[r2SCAN+U] Co2P3O10 (#15) (remark: has imaginary modes): most imaginary phonon frequency = -171 1/cm